Calculated properties

[lattice Monte Carlo] sphalerite (ZnS), kelvin: 1200: Mg-compound content x_sat of the saturated host phase = 28.1 %, mole fraction of the host compound in the coexisting rocksalt phase = 0.1 %, excess chemical potential μex of the solute at infinite dilution, per formula unit = 181 meV